Q: What does r2SCAN+D3(BJ) give for a free-standing 2D crystal of ScSbSe2Te (Cm) (3-layer-thick film)?
A: The average nearest-neighbor distance is 2.755 angstrom, the geometric thickness (center to center of the outermost atoms) is 26.55 angstrom and the average spacing between adjacent layers is 9.868 angstrom.

Task: estimate the HSE06@PBE result for the (010) surface of PbSO3 (P21/m) (5.3 Å film).
Answer: theoretical energy band gap 4.43 eV

Q: What does DFT (r2SCAN) give for a neutral F vacancy (site 1 of 6) in a sheet of CaSb2F12 (30-atom cell, from the pure elements) (remark: doubtful: it includes the strain energy of another functional's geometry)?
A: The defect formation energy is 3.98 eV.

Task: estimate the DFT-PBEsol result for NaZn2GaO4 (I-42m).
Answer: elastic Debye temperature θ_D 388.2 K